Relaxed structures from a DFT study of an As vacancy near the interface of pseudomorphic In0.5Al0.5As on In0.5Ga0.5As(001)

They can include metastable forms and reference structures, such as a clean host or a free molecule. Learned potentials proposed many of the starting structures, and made any amorphous part.

A periodic cell (Al24As95Ga24In48, charge -4, net moment 1 μB), relaxed in r2SCAN:
191
Lattice="11.8138 0 0 0 11.8138 0 0 0 35.1779" pbc="T T T"
As 4.291 7.429 0.637
As 4.29 1.523 0.683
As 10.179 1.499 0.655
As 1.572 4.468 0.662
As 7.454 4.466 0.679
As 10.188 7.412 0.688
As 1.576 10.386 0.675
As 7.476 10.379 0.659
In 5.881 0.029 2.132
In 11.78 0.037 2.129
Ga 2.926 2.992 2.13
Ga 8.828 2.979 2.112
In 11.793 5.931 2.138
In 5.868 5.953 2.126
Ga 2.931 8.884 2.11
Ga 8.829 8.898 2.127
As 1.571 1.504 3.609
As 7.483 1.503 3.611
As 10.197 4.435 3.6
As 4.29 4.461 3.616
As 1.581 7.412 3.609
As 7.477 7.412 3.609
As 4.293 10.344 3.601
As 10.201 10.359 3.615
Ga 2.939 0.013 5.052
Ga 8.839 0.021 5.069
In 5.886 2.973 5.079
In 11.796 2.976 5.082
Ga 2.931 5.929 5.073
Ga 8.847 5.921 5.052
In 5.89 8.883 5.082
In 11.795 8.875 5.081
As 4.301 1.469 6.539
As 7.491 4.449 6.546
As 10.21 7.374 6.54
As 1.585 10.354 6.547
As 10.213 1.478 6.553
As 1.581 4.449 6.553
As 4.307 7.387 6.555
As 7.49 10.355 6.552
In 5.902 0.014 8.021
In 11.808 0.004 8.035
Ga 2.952 2.955 8.001
Ga 8.854 2.963 8.009
In 5.902 5.911 8.035
In 11.808 5.92 8.024
Ga 2.948 8.87 8.011
Ga 8.86 8.862 8.001
As 1.601 1.481 9.498
As 7.506 1.483 9.491
As 4.314 4.411 9.493
As 10.228 4.421 9.496
As 1.6 7.389 9.492
As 7.508 7.388 9.498
As 4.322 10.328 9.495
As 10.22 10.318 9.493
Ga 8.878 0 10.954
In 0.008 2.947 10.981
In 5.92 2.953 10.97
Ga 2.972 5.906 10.955
Ga 8.867 5.898 10.958
In 0.013 8.861 10.971
In 5.915 8.853 10.981
Ga 2.96 11.804 10.958
As 4.335 1.451 12.43
As 10.238 1.455 12.446
As 1.614 4.426 12.436
As 7.521 4.421 12.442
As 4.332 7.361 12.447
As 10.242 7.36 12.432
As 1.612 10.329 12.443
As 7.52 10.334 12.436
Ga 2.977 2.932 13.896
Ga 8.888 2.941 13.906
In 0.022 5.89 13.927
In 5.935 5.894 13.923
Ga 2.98 8.847 13.906
Ga 8.883 8.842 13.897
In 0.026 11.802 13.923
In 5.928 11.796 13.928
As 1.632 1.46 15.379
As 7.534 1.462 15.38
As 4.353 4.383 15.37
As 10.249 4.397 15.386
As 1.629 7.367 15.381
As 7.539 7.368 15.379
As 4.341 10.302 15.386
As 10.254 10.297 15.373
Ga 2.994 5.863 16.834
Ga 8.893 11.777 16.841
In 0.04 2.927 16.867
In 5.942 2.92 16.882
Ga 8.902 5.885 16.856
In 0.033 8.831 16.874
In 5.942 8.83 16.869
Ga 2.994 11.79 16.857
As 4.356 1.425 18.341
As 10.261 1.423 18.309
As 1.651 4.397 18.319
As 7.546 4.408 18.326
As 4.359 7.314 18.309
As 10.266 7.336 18.337
As 1.64 10.306 18.326
As 7.545 10.307 18.323
Al 3.004 2.915 19.798
Al 8.908 2.906 19.779
In 0.061 5.859 19.823
In 5.95 5.862 19.841
Al 2.997 8.789 19.773
Al 8.897 8.817 19.789
In 0.04 11.776 19.82
In 5.947 11.755 19.838
As 7.548 1.452 21.247
As 10.284 4.352 21.243
As 4.368 10.204 21.247
As 1.657 1.437 21.256
As 4.347 4.372 21.279
As 1.665 7.337 21.273
As 7.56 7.354 21.272
As 10.256 10.272 21.251
Al 8.926 5.838 22.71
Al 3.011 11.708 22.678
Al 8.894 11.764 22.708
In 0.076 2.91 22.785
In 5.962 2.915 22.791
Al 3.019 5.861 22.782
In 5.932 8.748 22.836
In 0.045 8.801 22.756
As 4.367 1.319 24.121
As 10.247 1.408 24.161
As 1.705 4.358 24.248
As 7.597 4.406 24.175
As 10.272 7.303 24.195
As 1.656 10.28 24.186
As 7.548 10.309 24.186
As 4.403 7.218 24.317
Al 8.891 8.811 25.64
In 6.033 0.035 25.739
Al 3.072 2.758 25.671
Al 8.851 2.849 25.66
In 0.072 5.84 25.71
Al 3.022 8.796 25.664
In 11.798 11.718 25.653
In 5.95 5.597 25.928
As 1.531 1.417 27.067
As 10.186 4.415 27.094
As 7.539 7.386 27.089
As 10.194 10.288 27.112
As 4.314 10.353 27.098
As 7.383 1.677 27.231
As 1.681 7.332 27.165
In 4.444 3.948 27.62
Al 8.801 0.088 28.452
In 11.811 2.969 28.55
In 5.917 8.858 28.545
Al 2.963 0.072 28.564
Al 8.791 5.87 28.603
In 0.022 8.839 28.566
Al 3.021 5.891 28.764
As 4.33 1.78 29.727
As 7.298 4.299 29.772
As 10.169 1.507 29.998
As 10.164 7.415 30.017
As 1.593 10.384 30.013
As 7.479 10.423 29.982
As 1.476 4.494 30.109
As 4.319 7.482 30.131
In 5.826 0.223 31.259
Al 8.745 3.066 31.335
In 11.779 0.049 31.444
Al 2.931 2.964 31.384
In 5.979 5.861 31.375
Al 8.812 8.923 31.435
In 11.704 5.962 31.538
Al 2.947 8.963 31.508
As 1.576 1.524 32.921
As 7.473 1.538 32.872
As 10.103 4.449 32.948
As 4.277 4.467 32.882
As 1.576 7.441 32.942
As 7.477 7.425 32.914
As 10.181 10.373 32.923
As 4.315 10.5 32.885
Al 8.809 0.051 34.336
In 5.87 2.995 34.339
Al 2.94 5.934 34.349
In 5.87 8.938 34.317
Al 2.927 0.065 34.378
In 11.768 2.998 34.355
Al 8.804 5.956 34.39
In 11.78 8.904 34.39

A periodic cell (Al24As95Ga24In48, charge -4, net moment 1 μB), relaxed in r2SCAN:
191
Lattice="11.8138 0 0 0 11.8138 0 0 0 35.1779" pbc="T T T"
As 7.54 4.402 0.648
As 4.326 1.429 0.66
As 10.239 1.439 0.676
As 1.624 4.395 0.668
As 4.332 7.327 0.667
As 10.246 7.337 0.664
As 1.616 10.292 0.666
As 7.523 10.308 0.676
Ga 2.974 2.913 2.118
Ga 8.874 2.923 2.122
In 0.023 5.865 2.131
In 5.934 5.861 2.126
Ga 2.974 8.815 2.12
Ga 8.884 8.822 2.116
In 0.019 11.768 2.132
In 5.919 11.78 2.134
As 1.603 1.45 3.607
As 7.506 1.455 3.609
As 4.326 4.387 3.604
As 10.229 4.397 3.612
As 1.603 7.355 3.61
As 7.512 7.359 3.606
As 4.32 10.3 3.611
As 10.227 10.295 3.607
In 0.006 2.92 5.083
In 5.915 2.927 5.085
Ga 2.97 5.877 5.057
Ga 8.868 5.885 5.065
In 0.01 8.833 5.081
In 5.915 8.828 5.082
Ga 2.959 11.788 5.065
Ga 8.871 11.788 5.056
As 10.215 1.444 6.547
As 1.591 4.421 6.546
As 7.498 4.424 6.55
As 4.311 7.35 6.547
As 7.497 10.33 6.547
As 4.311 1.451 6.554
As 10.22 7.359 6.554
As 1.59 10.328 6.55
Ga 2.953 2.948 8.01
Ga 8.867 2.947 8.005
In 0.001 5.893 8.033
In 5.91 5.899 8.028
Ga 2.961 8.853 8.004
Ga 8.861 8.857 8.009
In 0.002 11.805 8.027
In 5.907 11.8 8.034
As 1.583 1.488 9.494
As 7.491 1.49 9.495
As 4.304 4.425 9.497
As 10.206 4.421 9.498
As 1.584 7.396 9.494
As 7.491 7.396 9.494
As 4.299 10.328 9.498
As 10.211 10.332 9.498
Ga 2.955 0.021 10.958
Ga 8.852 0.015 10.957
In 5.9 2.962 10.982
In 11.81 2.966 10.973
Ga 2.946 5.922 10.957
Ga 8.862 5.927 10.958
In 5.904 8.874 10.973
In 11.808 8.868 10.981
As 10.204 1.491 12.439
As 1.575 4.462 12.437
As 7.483 4.465 12.438
As 4.298 7.399 12.437
As 10.203 7.401 12.449
As 1.577 10.371 12.437
As 7.484 10.369 12.439
As 4.295 1.495 12.45
In 5.897 0.032 13.926
In 11.799 0.028 13.928
Ga 2.942 2.998 13.907
Ga 8.845 2.987 13.901
In 5.89 5.937 13.928
In 11.803 5.938 13.926
Ga 2.94 8.895 13.901
Ga 8.852 8.902 13.907
As 1.568 1.532 15.378
As 7.48 1.529 15.381
As 4.279 4.472 15.391
As 10.196 4.458 15.38
As 1.573 7.436 15.38
As 7.476 7.439 15.378
As 4.291 10.366 15.38
As 10.193 10.372 15.392
Ga 2.929 0.05 16.843
Ga 8.831 5.952 16.843
Ga 8.841 0.056 16.86
In 5.879 3.002 16.864
In 11.788 2.997 16.88
Ga 2.929 5.969 16.866
In 5.884 8.906 16.88
In 11.792 8.902 16.871
As 4.277 1.52 18.316
As 10.184 1.524 18.344
As 1.555 4.499 18.331
As 7.461 4.496 18.317
As 4.281 7.438 18.345
As 10.182 7.42 18.317
As 1.566 10.403 18.317
As 7.469 10.408 18.331
In 11.785 0.046 19.829
In 5.865 0.063 19.833
Al 2.919 3.009 19.786
Al 8.801 3.009 19.793
In 11.749 5.948 19.839
In 5.869 5.956 19.837
Al 2.921 8.938 19.8
Al 8.822 8.906 19.785
As 1.558 7.453 21.232
As 1.56 1.554 21.257
As 7.45 1.562 21.282
As 4.273 4.452 21.262
As 10.108 4.479 21.272
As 7.47 7.457 21.264
As 4.255 10.414 21.281
As 10.166 10.372 21.255
Al 8.805 0.049 22.728
In 11.728 3.003 22.734
Al 2.908 5.965 22.709
Al 2.921 0.112 22.772
In 5.863 3.023 22.837
Al 8.747 5.942 22.788
In 5.856 8.917 22.763
In 11.772 8.9 22.751
As 1.523 4.483 24.118
As 10.141 1.512 24.197
As 4.287 7.398 24.151
As 10.153 7.418 24.181
As 1.56 10.405 24.167
As 7.455 10.416 24.207
As 4.213 1.602 24.296
As 7.364 4.56 24.328
Al 2.897 8.843 25.594
In 11.745 0.008 25.668
In 5.856 0.09 25.717
Al 8.774 3.005 25.673
In 0.001 5.984 25.654
Al 8.805 8.887 25.658
Al 2.839 3.171 25.815
In 5.562 5.86 25.995
As 1.563 1.435 27.088
As 10.238 4.422 27.094
As 1.782 7.234 27.085
As 7.498 7.385 27.082
As 4.301 10.287 27.081
As 10.193 10.309 27.12
As 7.391 1.618 27.201
Al 3.584 4.894 27.662
Al 8.818 0.034 28.538
Al 8.861 5.902 28.534
In 0.111 8.752 28.466
Al 2.961 11.78 28.532
In 0.044 2.949 28.594
In 5.611 3.27 28.551
In 5.883 8.79 28.612
As 1.847 4.417 29.805
As 4.236 7.198 29.858
As 4.355 1.39 30.009
As 10.225 1.445 30.013
As 7.548 4.407 30.023
As 10.285 7.339 29.982
As 1.638 10.27 29.993
As 7.543 10.306 30.006
In 0.17 5.817 31.306
Al 2.966 2.883 31.385
In 5.916 5.944 31.392
Al 3.065 8.751 31.369
Al 8.918 8.819 31.431
In 0.033 11.757 31.43
Al 8.896 2.945 31.454
In 5.939 11.756 31.467
As 1.625 1.431 32.918
As 7.541 1.452 32.931
As 4.334 4.385 32.879
As 10.311 4.415 32.876
As 1.657 7.335 32.887
As 7.555 7.354 32.919
As 4.327 10.266 32.924
As 10.244 10.297 32.93
Al 2.989 5.849 34.341
Al 8.921 5.867 34.334
In 0.043 8.793 34.346
In 0.028 2.912 34.366
In 5.916 2.929 34.357
In 5.94 8.812 34.373
Al 2.978 11.759 34.357
Al 8.883 11.781 34.374

A periodic cell (Al24As95Ga24In48, charge -3), relaxed in r2SCAN:
191
Lattice="11.8138 0 0 0 11.8138 0 0 0 35.1779" pbc="T T T"
As 4.339 1.46 0.675
As 10.251 1.462 0.681
As 1.637 4.413 0.675
As 7.553 4.42 0.653
As 4.344 7.351 0.671
As 10.258 7.366 0.677
As 1.628 10.311 0.671
As 7.538 10.326 0.684
Ga 2.986 2.939 2.131
Ga 8.887 2.943 2.124
In 0.036 5.886 2.131
In 5.948 5.883 2.122
Ga 2.986 8.836 2.122
Ga 8.895 8.846 2.128
In 0.032 11.791 2.129
In 5.933 11.801 2.134
As 1.615 1.468 3.614
As 7.521 1.474 3.616
As 4.342 4.42 3.617
As 10.241 4.419 3.616
As 1.618 7.375 3.617
As 7.524 7.377 3.613
As 4.333 10.323 3.614
As 10.243 10.327 3.62
In 0.017 2.942 5.08
In 5.924 2.943 5.085
Ga 2.975 5.899 5.07
Ga 8.879 5.901 5.069
In 0.019 8.848 5.081
In 5.925 8.849 5.079
Ga 2.97 11.805 5.069
Ga 8.876 11.809 5.069
As 4.32 1.47 6.558
As 10.227 1.472 6.558
As 1.603 4.433 6.553
As 7.51 4.436 6.556
As 4.323 7.379 6.558
As 10.229 7.378 6.557
As 1.603 10.341 6.556
As 7.509 10.342 6.554
Ga 2.956 2.953 8.014
Ga 8.864 2.956 8.016
In 0.004 5.903 8.028
In 5.912 5.905 8.03
Ga 2.958 8.862 8.016
Ga 8.864 8.862 8.014
In 0.004 11.811 8.029
In 5.91 11.811 8.029
As 1.588 1.491 9.496
As 7.494 1.492 9.495
As 4.307 4.43 9.497
As 10.214 4.432 9.498
As 1.588 7.398 9.494
As 7.496 7.399 9.496
As 4.307 10.339 9.499
As 10.214 10.337 9.497
Ga 2.942 0.01 10.961
Ga 8.849 0.01 10.959
In 5.896 2.96 10.979
In 11.803 2.958 10.977
Ga 2.943 5.917 10.958
Ga 8.849 5.917 10.961
In 5.897 8.866 10.977
In 11.804 8.866 10.978
As 4.293 1.485 12.44
As 10.2 1.483 12.437
As 1.573 4.456 12.433
As 7.48 4.456 12.437
As 4.293 7.391 12.435
As 10.201 7.39 12.439
As 1.574 10.362 12.436
As 7.481 10.363 12.434
In 5.884 0.014 13.927
In 11.788 0.013 13.927
Ga 2.926 2.975 13.904
Ga 8.835 2.97 13.904
In 5.879 5.922 13.927
In 11.79 5.92 13.928
Ga 2.93 8.878 13.903
Ga 8.835 8.879 13.904
As 1.558 1.515 15.373
As 7.468 1.513 15.376
As 4.272 4.448 15.378
As 10.187 4.44 15.377
As 1.562 7.419 15.374
As 7.465 7.422 15.373
As 4.281 10.348 15.376
As 10.186 10.349 15.379
Ga 2.917 0.029 16.841
Ga 8.818 5.931 16.841
Ga 8.822 0.026 16.851
In 5.864 2.979 16.867
In 11.775 2.975 16.881
Ga 2.91 5.938 16.857
In 5.871 8.885 16.881
In 11.777 8.879 16.874
As 4.264 1.497 18.311
As 10.169 1.494 18.326
As 1.542 4.479 18.325
As 7.448 4.478 18.308
As 4.266 7.407 18.326
As 10.168 7.397 18.311
As 1.552 10.385 18.308
As 7.455 10.388 18.324
In 5.854 0.043 19.834
In 11.772 0.027 19.827
Al 2.908 2.99 19.783
Al 8.789 2.985 19.784
In 5.857 5.937 19.836
In 11.739 5.929 19.839
Al 2.908 8.914 19.79
Al 8.812 8.887 19.782
As 1.547 1.538 21.248
As 1.546 7.438 21.226
As 10.155 10.353 21.25
As 7.439 1.545 21.275
As 4.262 4.433 21.256
As 10.097 4.457 21.261
As 7.457 7.442 21.256
As 4.245 10.387 21.27
Al 8.796 0.034 22.724
In 11.719 2.988 22.732
Al 2.899 5.95 22.704
Al 2.912 0.092 22.762
In 5.856 3.01 22.836
Al 8.739 5.927 22.781
In 5.849 8.902 22.765
In 11.764 8.886 22.752
As 1.513 4.472 24.11
As 4.278 7.383 24.147
As 10.133 1.499 24.192
As 10.144 7.404 24.176
As 1.554 10.392 24.164
As 7.448 10.405 24.204
As 4.206 1.583 24.284
As 7.358 4.549 24.323
Al 2.896 8.835 25.593
In 11.742 0.001 25.666
In 5.854 0.084 25.716
Al 8.773 2.999 25.67
In 11.812 5.977 25.653
Al 8.801 8.878 25.658
Al 2.833 3.156 25.799
In 5.562 5.851 25.994
As 1.56 1.432 27.084
As 10.235 4.419 27.092
As 1.783 7.225 27.084
As 7.492 7.382 27.085
As 4.299 10.284 27.08
As 10.192 10.303 27.119
As 7.39 1.615 27.198
Al 3.574 4.875 27.65
Al 8.823 0.037 28.538
Al 8.864 5.904 28.535
In 0.118 8.753 28.468
Al 2.963 11.784 28.53
In 0.048 2.953 28.592
In 5.619 3.275 28.552
In 5.885 8.795 28.616
As 1.853 4.422 29.803
As 4.237 7.217 29.876
As 4.357 1.398 30.008
As 10.228 1.454 30.016
As 7.55 4.416 30.029
As 10.288 7.346 29.983
As 1.643 10.278 29.996
As 7.549 10.312 30.008
In 0.181 5.832 31.302
Al 2.976 2.894 31.386
In 5.924 5.96 31.396
Al 3.076 8.773 31.381
Al 8.928 8.831 31.434
In 0.042 11.771 31.429
Al 8.904 2.959 31.459
In 5.949 11.772 31.464
As 1.634 1.444 32.923
As 7.55 1.465 32.936
As 4.342 4.402 32.883
As 10.322 4.436 32.881
As 1.665 7.35 32.892
As 7.566 7.368 32.926
As 4.339 10.293 32.937
As 10.254 10.313 32.934
Al 3.001 5.868 34.344
Al 8.936 5.888 34.341
In 0.055 8.813 34.345
In 0.042 2.932 34.365
In 5.929 2.949 34.356
In 5.955 8.832 34.373
Al 2.99 11.785 34.367
Al 8.896 11.799 34.377

A periodic cell (Al24As95Ga24In48, charge -2, net moment 1 μB), relaxed in r2SCAN:
191
Lattice="11.8138 0 0 0 11.8138 0 0 0 35.1779" pbc="T T T"
As 4.32 7.389 0.648
As 4.307 1.452 0.655
As 10.223 1.472 0.664
As 1.613 4.431 0.667
As 7.505 4.43 0.665
As 10.221 7.371 0.664
As 1.609 10.331 0.663
As 7.507 10.34 0.669
In 5.91 0 2.133
Ga 2.962 2.942 2.12
Ga 8.865 2.953 2.123
In 0.006 5.899 2.131
In 5.91 5.913 2.123
Ga 2.962 8.851 2.121
Ga 8.867 8.857 2.122
In 0.008 11.809 2.126
As 1.599 1.477 3.608
As 7.505 1.48 3.609
As 4.32 4.426 3.603
As 10.224 4.424 3.61
As 1.599 7.383 3.608
As 7.506 7.386 3.607
As 4.317 10.329 3.609
As 10.226 10.332 3.607
Ga 8.866 -0.001 5.066
In 0.005 2.95 5.081
In 5.912 2.956 5.08
Ga 2.958 5.902 5.065
Ga 8.865 5.907 5.067
In 0.006 8.858 5.079
In 5.912 8.859 5.081
Ga 2.958 11.811 5.067
As 4.317 1.472 6.55
As 10.223 1.47 6.552
As 1.598 4.435 6.551
As 7.505 4.438 6.552
As 4.316 7.376 6.55
As 10.224 7.378 6.551
As 1.597 10.343 6.552
As 7.505 10.344 6.551
In 0.004 0 8.03
In 5.91 0.001 8.029
Ga 2.957 2.954 8.013
Ga 8.864 2.955 8.014
In 0.004 5.907 8.029
In 5.91 5.908 8.03
Ga 2.958 8.861 8.013
Ga 8.864 8.861 8.013
As 1.597 1.486 9.495
As 7.503 1.486 9.495
As 4.315 4.425 9.495
As 10.223 4.425 9.495
As 1.597 7.393 9.495
As 7.503 7.393 9.495
As 4.316 10.332 9.496
As 10.222 10.331 9.495
Ga 2.956 0.004 10.961
Ga 8.862 0.003 10.96
In 0.002 2.956 10.98
In 5.908 2.956 10.979
Ga 2.956 5.91 10.96
Ga 8.863 5.91 10.96
In 0.002 8.863 10.979
In 5.909 8.863 10.98
As 4.313 1.474 12.441
As 10.221 1.471 12.439
As 1.594 4.444 12.438
As 7.502 4.443 12.438
As 4.315 7.378 12.44
As 10.221 7.379 12.439
As 1.594 10.35 12.438
As 7.502 10.351 12.438
In 0.001 0.004 13.93
In 5.908 0.004 13.928
Ga 2.953 2.962 13.908
Ga 8.86 2.957 13.906
In 0.001 5.912 13.929
In 5.908 5.908 13.93
Ga 2.954 8.866 13.905
Ga 8.862 8.866 13.907
As 1.593 1.496 15.381
As 7.5 1.494 15.382
As 4.312 4.426 15.387
As 10.218 4.424 15.38
As 1.594 7.403 15.381
As 7.5 7.401 15.38
As 4.311 10.332 15.38
As 10.22 10.331 15.384
Ga 2.954 0.011 16.849
Ga 8.858 5.912 16.848
Ga 8.859 0.007 16.851
In 5.9 2.951 16.882
In 11.811 2.961 16.879
Ga 2.955 5.923 16.855
In 0.002 8.867 16.883
In 5.904 8.864 16.877
As 4.312 1.457 18.337
As 10.212 1.473 18.328
As 1.603 4.448 18.32
As 7.49 4.455 18.318
As 4.303 7.395 18.337
As 10.218 7.372 18.325
As 1.599 10.364 18.326
As 7.497 10.357 18.323
In 0.005 0.015 19.83
Al 2.96 2.964 19.793
Al 8.84 2.961 19.783
In 0.01 5.911 19.826
In 5.893 5.912 19.831
Al 2.96 8.902 19.815
Al 8.851 8.863 19.78
In 5.897 11.793 19.854
As 10.198 4.423 21.238
As 10.203 10.33 21.246
As 1.614 1.501 21.268
As 7.484 1.506 21.265
As 4.301 4.418 21.272
As 1.613 7.418 21.257
As 7.489 7.419 21.257
As 4.301 10.338 21.344
In 11.795 2.955 22.741
Al 2.955 5.929 22.743
Al 8.84 5.914 22.703
In 0.004 8.88 22.746
Al 8.837 11.812 22.71
Al 2.979 0.092 22.817
In 5.886 2.951 22.812
In 5.878 8.8 22.842
As 1.547 4.483 24.149
As 10.213 1.438 24.173
As 7.53 4.453 24.179
As 10.165 7.416 24.155
As 1.632 10.338 24.191
As 7.466 10.389 24.201
As 4.363 7.226 24.312
As 4.208 1.657 24.356
Al 8.851 2.937 25.616
In 11.771 5.954 25.621
Al 2.973 8.801 25.634
Al 8.809 8.869 25.643
In 5.867 0.091 25.678
In 0.013 11.802 25.663
Al 2.887 3.385 25.959
In 5.796 5.497 25.961
As 7.479 7.338 27.043
As 1.592 1.517 27.073
As 7.425 1.606 27.146
As 10.211 4.419 27.084
As 1.666 7.286 27.092
As 4.303 10.32 27.087
As 10.198 10.324 27.094
Al 2.999 5.302 28.119
In 5.731 3.498 28.278
Al 8.793 0.019 28.517
Al 2.971 0.051 28.511
Al 8.867 5.934 28.531
In 0.056 8.83 28.521
In 5.868 8.765 28.544
In 11.771 2.904 28.571
As 4.372 1.621 29.842
As 4.204 7.165 29.814
As 10.173 1.424 30.022
As 1.585 4.389 29.987
As 7.546 4.449 30.006
As 10.235 7.399 29.998
As 1.644 10.341 29.974
As 7.471 10.316 29.974
Al 3.002 8.766 31.332
In 5.882 0.069 31.35
Al 2.962 2.923 31.399
Al 8.852 2.949 31.448
In 0.017 5.902 31.433
In 5.893 5.931 31.391
Al 8.854 8.869 31.435
In 0.016 11.781 31.443
As 4.309 10.325 32.827
As 1.617 1.461 32.909
As 7.495 1.469 32.913
As 4.31 4.42 32.891
As 10.223 4.422 32.919
As 1.629 7.382 32.898
As 7.502 7.386 32.908
As 10.215 10.324 32.925
In 5.907 8.889 34.337
Al 2.966 11.778 34.334
Al 8.858 0 34.365
In 0.019 2.947 34.367
In 5.898 2.954 34.364
Al 2.971 5.894 34.351
Al 8.858 5.903 34.358
In 0.017 8.843 34.364

A periodic cell (Al24As95Ga24In48, charge -2, net moment 1 μB), relaxed in r2SCAN:
191
Lattice="11.8138 0 0 0 11.8138 0 0 0 35.1779" pbc="T T T"
As 4.296 1.454 0.646
As 4.31 7.388 0.646
As 10.213 1.473 0.655
As 1.591 4.428 0.652
As 7.497 4.433 0.657
As 10.205 7.367 0.65
As 1.601 10.34 0.652
As 7.493 10.334 0.652
Ga 2.944 2.94 2.108
Ga 8.855 2.954 2.115
In 5.904 5.914 2.119
In 11.807 5.9 2.121
Ga 2.953 8.857 2.114
Ga 8.854 8.855 2.111
In 5.899 11.81 2.121
In 11.813 11.812 2.119
As 1.588 1.477 3.605
As 7.496 1.478 3.599
As 4.307 4.423 3.59
As 10.215 4.424 3.605
As 1.588 7.385 3.598
As 7.498 7.387 3.605
As 4.309 10.33 3.604
As 10.216 10.33 3.595
In 5.902 2.955 5.07
In 11.81 2.952 5.078
Ga 2.95 5.903 5.057
Ga 8.857 5.906 5.064
In 5.904 8.86 5.078
In 11.81 8.859 5.073
Ga 2.95 11.811 5.064
Ga 8.857 11.812 5.059
As 4.311 1.472 6.546
As 10.215 1.468 6.548
As 1.591 4.436 6.547
As 7.496 4.435 6.547
As 4.308 7.375 6.546
As 10.218 7.378 6.548
As 1.59 10.341 6.548
As 7.499 10.344 6.548
In 5.905 0.001 8.028
In 11.811 0 8.029
Ga 2.952 2.954 8.011
Ga 8.857 2.953 8.012
In 5.904 5.907 8.027
In 11.812 5.907 8.029
Ga 2.951 8.859 8.012
Ga 8.858 8.861 8.012
As 1.592 1.486 9.494
As 7.498 1.485 9.496
As 4.311 4.423 9.495
As 10.217 4.423 9.494
As 1.592 7.392 9.496
As 7.498 7.392 9.493
As 4.311 10.33 9.494
As 10.217 10.33 9.495
Ga 2.952 0.003 10.962
Ga 8.859 0.001 10.963
In 0 2.955 10.981
In 5.905 2.955 10.982
Ga 2.953 5.908 10.963
Ga 8.858 5.908 10.961
In 5.906 8.861 10.981
In 11.812 8.862 10.981
As 4.311 1.471 12.443
As 10.22 1.469 12.441
As 1.593 4.442 12.443
As 7.499 4.442 12.442
As 4.313 7.375 12.443
As 10.218 7.377 12.441
As 1.592 10.35 12.441
As 7.5 10.348 12.442
In 0 0.003 13.936
In 5.907 0.003 13.933
Ga 2.954 2.959 13.915
Ga 8.861 2.956 13.909
In -0.001 5.911 13.933
In 5.906 5.907 13.938
Ga 2.953 8.865 13.909
Ga 8.861 8.864 13.914
As 1.594 1.493 15.39
As 7.503 1.491 15.386
As 4.313 4.421 15.397
As 10.219 4.422 15.385
As 1.593 7.402 15.385
As 7.5 7.399 15.389
As 4.312 10.329 15.386
As 10.221 10.328 15.392
Ga 2.958 0.007 16.859
Ga 8.861 0.006 16.861
In 5.91 2.948 16.892
In 0 2.962 16.888
Ga 2.951 5.92 16.862
Ga 8.86 5.908 16.858
In 0.004 8.865 16.893
In 5.904 8.864 16.887
As 4.318 1.456 18.344
As 10.216 1.473 18.338
As 7.502 4.448 18.334
As 1.597 4.453 18.334
As 4.304 7.387 18.342
As 10.222 7.368 18.334
As 1.605 10.358 18.339
As 7.498 10.359 18.335
In 0.013 0.017 19.837
Al 2.968 2.969 19.796
Al 8.857 2.962 19.809
In 5.89 5.901 19.836
Al 2.964 8.888 19.827
Al 8.852 8.858 19.787
In 0.002 5.91 19.853
In 5.902 11.798 19.87
As 10.21 10.326 21.245
As 1.629 1.506 21.267
As 7.483 1.52 21.284
As 4.304 4.414 21.289
As 10.212 4.414 21.29
As 1.625 7.399 21.282
As 7.493 7.399 21.257
As 4.307 10.326 21.348
Al 8.85 0.005 22.701
Al 8.811 5.894 22.737
In 0.01 8.877 22.746
Al 2.997 0.099 22.809
In 0.053 2.975 22.783
In 5.887 2.961 22.85
Al 2.964 5.909 22.784
In 5.882 8.776 22.836
As 10.172 7.4 24.143
As 10.228 1.459 24.15
As 1.626 10.367 24.174
As 7.486 10.365 24.168
As 1.645 4.44 24.26
As 7.458 4.501 24.267
As 4.362 7.232 24.34
As 4.212 1.64 24.373
In 5.88 0.049 25.635
Al 8.863 2.951 25.593
In 11.774 5.933 25.604
Al 2.964 8.844 25.615
Al 8.836 8.876 25.622
In 0.004 0.004 25.656
In 5.774 5.628 26.141
Al 2.971 3.317 26.166
As 1.569 7.404 27.045
As 1.568 1.484 27.119
As 7.527 1.495 27.069
As 10.21 4.42 27.084
As 7.532 7.406 27.084
As 4.304 10.33 27.087
As 10.201 10.327 27.079
In 5.736 3.247 28.028
Al 2.932 5.547 28.035
Al 2.959 0.03 28.534
Al 8.85 5.913 28.539
In 11.811 8.858 28.547
Al 8.829 11.805 28.522
In 11.773 2.925 28.586
In 5.874 8.803 28.555
As 4.365 1.618 29.832
As 4.198 7.197 29.799
As 1.619 4.447 29.931
As 7.436 4.379 29.885
As 10.167 1.437 30.023
As 10.214 7.378 30.013
As 1.62 10.334 29.993
As 7.475 10.334 29.993
In 5.877 5.896 31.337
Al 2.98 8.764 31.339
In 5.874 0.085 31.359
Al 2.961 2.956 31.366
Al 8.796 2.963 31.397
In 0.029 5.895 31.426
Al 8.84 8.86 31.44
In 0.004 11.797 31.451
As 4.299 10.326 32.819
As 1.616 1.486 32.885
As 7.487 1.484 32.911
As 4.299 4.428 32.883
As 10.194 4.42 32.877
As 1.617 7.381 32.906
As 7.472 7.362 32.877
As 10.203 10.325 32.922
In 11.805 2.952 34.339
Al 8.845 5.9 34.334
In 5.894 8.876 34.32
Al 2.955 11.789 34.317
Al 8.846 0.003 34.357
In 5.884 2.961 34.359
Al 2.96 5.895 34.35
In 0.004 8.848 34.363
